Computed values

| Compound | Symmetry | System | Method | Remark | Result |
|---|---|---|---|---|---|
| MgZnHg2O4 | P-1 | - | DFT-r2SCAN | - | electron effective mass m* 0.48 mₑ |
| TiAl3-type TaPt₃ | - | - | DFT-PBEsol | without LO-TO splitting | highest optical phonon frequency at Γ 171 cm⁻¹ |
| orthorhombic NbPd₂ intermetallic | #63 | at the lattice parameters of NbNi₂ | rSCAN | - | electronic DOS in a window of about ±0.2 eV centered on the Fermi energy 0.675 states/eV per atom |
| tetragonal YTiAl intermetallic | #129 | at the lattice parameters of YHfAl | WC | - | electronic DOS in a window of about ±0.2 eV centered on the Fermi energy 1.452 states/eV per atom |